Computed values

[LDA] Mo3Al3SiGe2 in C2 (remark: doubtful: it includes the strain energy of another functional's geometry): formation energy referenced to the P3212 phases of MoAlGe and MoAlSi = 2.243 meV/atom